We ran PBEsol on hexagonal LaNiLi in P-62m (under uniaxial strain of -1.2% in the [0001] direction) and found that its electronic density of states near the Fermi level (within about 0.2 eV) is 0.627 states/eV per atom.
We ran SCAN on Mn2Co3Ni3 in P4mm and found that its electronic density of states near the Fermi level (within about 0.2 eV) is 0.611 states/eV per atom, its DOS spin polarization near EF is -45.99 % and its largest local magnetic moment (spin contribution) is 3.604 μ_B.
When AlB2-type YB2 in P6/mmm is calculated with rSCAN, the electronic density of states near the Fermi level (within about 0.2 eV) is 0.287 states/eV per atom and the mean Fermi velocity ⟨vF⟩ is 6.475 10⁵ m/s.
When cubic LiPd2Cd in Fm-3m is calculated with r2SCAN, the electronic density of states near the Fermi level (within about 0.2 eV) is 0.183 states/eV per atom and the mean Fermi velocity ⟨vF⟩ is 10.56 10⁵ m/s.
We ran PBE on Mn3Co3Pt2 in P4mm (+2% biaxial strain in the (001) plane) (remark: not the ground state) and found that its electronic density of states near the Fermi level (within about 0.2 eV) is 0.896 states/eV per atom, its DOS spin polarization near EF is -40.23 %, its largest local magnetic moment (spin contribution) is 3.514 μ_B and its mean biaxial stress (tension positive) is 2.228 GPa.
When monoclinic Hf2TiCrN4 in P2/m is calculated with PBE, the electronic density of states near the Fermi level (within about 0.2 eV) is 0.412 states/eV per atom, the DOS spin polarization near EF is -14.68 % and the largest local magnetic moment (spin contribution) is 1.543 μ_B.
We ran WC on tetragonal ordered In0.5Ga0.5Bi in P4/mmm (+1.5% (001) biaxial strain) and found that its electronic density of states near the Fermi level (within about 0.2 eV) is 0.550 states/eV per atom and its mean Fermi velocity ⟨vF⟩ is 9.120 10⁵ m/s.
When monoclinic BaPdZnAs2 in C2/m (+1.6% (001) biaxial strain) is calculated with PBE, the electronic density of states near the Fermi level (within about 0.2 eV) is 0.479 states/eV per atom, the strain-induced change in total energy is 3.481 meV/atom and the mean biaxial stress (tension positive) is 1.672 GPa.